{"formula": "a-InGaZnO₄ (cooling rate 270 K/ps)", "case": "Zn atom (bonded to 4 O; 3.72 Å from the defect) at an O vacancy holding one H (charge -1; as H on metal; the missing O was bonded to 2 In and 1 Ga; nearest metals Zn at 1.7 Å, In at 2.0 Å, In at 2.5 Å, Zn at 3.0 Å and Ga at 3.5 Å)", "xc": "HSE06 on r²SCAN geometries", "remark": "such values missed their lab check; a learned potential made the glass; it may ionize in a larger cell; metals trap two of the electrons, and in HSE06 such forms are almost never as stable as charge +1", "⁶⁷Zn quadrupolar coupling constant C_Q [MHz]": -20.0}
{"formula": "amorphous InGaZnO_x (In/Ga/Zn molar ratio 1/1/4)", "case": "Zn atom (bonded to 4 O; 3.73 Å from the defect) at an O vacancy (charge +2; the missing O was bonded to 1 Ga and 3 Zn; nearest metals Zn at 1.8 Å, Zn at 2.3 Å, Zn at 2.3 Å, Ga at 2.3 Å and Ga at 3.2 Å)", "xc": "HSE06 on r²SCAN geometries", "remark": "such values missed their lab check; a learned potential made the glass; includes a lasting rearrangement of the glass; the sign means little, as η is near 1", "⁶⁷Zn quadrupolar coupling constant C_Q [MHz]": -22.1}
{"formula": "amorphous Ga-Zn-O with Ga:Zn = 1:2", "case": "Zn atom (bonded to 4 O at 1.94 to 2.05 Å), defect-free, melt-quenched sample 1", "xc": "HSE06 on r²SCAN geometries", "remark": "such values missed their lab check; a learned potential made the glass", "⁶⁷Zn quadrupolar coupling constant C_Q [MHz]": -14.4}
{"formula": "amorphous InGaZnO_x (In/Ga/Zn molar ratio 1/1/2)", "case": "Zn atom (bonded to 4 O; 3.56 Å from the defect) at an O vacancy (charge +2; the missing O was bonded to 1 In, 1 Ga and 2 Zn; nearest metals Zn at 1.7 Å, In at 2.3 Å, Ga at 2.5 Å, Zn at 3.1 Å and Zn at 3.3 Å)", "xc": "LAK on r²SCAN geometries", "remark": "such values missed their lab check; a learned potential made the glass; includes a lasting rearrangement of the glass", "⁶⁷Zn quadrupolar coupling constant C_Q [MHz]": 18.4}
{"formula": "amorphous In-Zn-O with In:Zn = 1:2", "case": "Zn atom (bonded to 4 O at 1.92 to 2.03 Å), defect-free, melt-quenched sample 2", "xc": "HSE06 on r²SCAN geometries", "remark": "such values missed their lab check; a learned potential made the glass; the sign means little, as η is near 1", "⁶⁷Zn quadrupolar coupling constant C_Q [MHz]": 13.1}
{"formula": "amorphous InGaZnO_x (In/Ga/Zn molar ratio 1/3/6)", "case": "Zn atom (bonded to 4 O; 2.56 Å from the defect) at interstitial H (charge -1; as a hydroxyl; nearest metals Zn at 2.4 Å, Zn at 2.5 Å, Zn at 2.6 Å, Ga at 2.6 Å and Zn at 3.0 Å)", "xc": "HSE06 on r²SCAN geometries", "remark": "such values missed their lab check; a learned potential made the glass; metals trap two of the electrons, and in HSE06 such forms are almost never as stable as charge +1; includes a lasting rearrangement of the glass", "⁶⁷Zn quadrupolar coupling constant C_Q [MHz]": 22.8}
{"formula": "amorphous In-Zn-O with In:Zn = 1:3", "case": "Zn atom (bonded to 5 O; 2.28 Å from the defect) at interstitial H (charge +1; as a hydroxyl; nearest metals Zn at 2.2 Å, Zn at 2.3 Å, In at 2.7 Å, In at 2.8 Å and Zn at 2.9 Å)", "xc": "LAK on r²SCAN geometries", "remark": "such values missed their lab check; a learned potential made the glass", "⁶⁷Zn quadrupolar coupling constant C_Q [MHz]": 17.9}
{"formula": "amorphous In-Zn-O with In:Zn = 1:5", "case": "Zn atom (bonded to 4 O; to 5 O without the defect; 2.62 Å from the defect) at interstitial H (charge -1; as H on metal; nearest metals Zn at 1.7 Å, Zn at 1.9 Å, In at 2.5 Å, Zn at 2.6 Å and Zn at 2.7 Å)", "xc": "DFT-r2SCAN", "remark": "such values missed their lab check; a learned potential made the glass; usually not the lowest form at this charge", "⁶⁷Zn quadrupolar coupling constant C_Q [MHz]": -11.4, "electric-field-gradient (EFG) asymmetry η": 0.86}
{"formula": "amorphous In-Ga-Zn oxide (In:Ga:Zn = 5:1:6)", "case": "Zn atom (bonded to 4 O at 1.95 to 2.09 Å), defect-free, quenched sample 1", "xc": "DFT-r2SCAN", "remark": "such values missed their lab check; a learned potential made the glass", "⁶⁷Zn quadrupolar coupling constant C_Q [MHz]": 21.9, "electric-field-gradient (EFG) asymmetry η": 0.36}